First-principles data

## monoclinic Al4N3F3 (C2, monoclinic)
PET-MAD-S 1.6+D3(BJ) (machine-learned potential) results
bulk elastic modulus: 147 GPa

## monoclinic ordered AlAs0.5Sb0.5 (Cm, monoclinic)
MACE-MPA-0+D3(BJ) (machine-learned potential) results
bulk elastic modulus: 70 GPa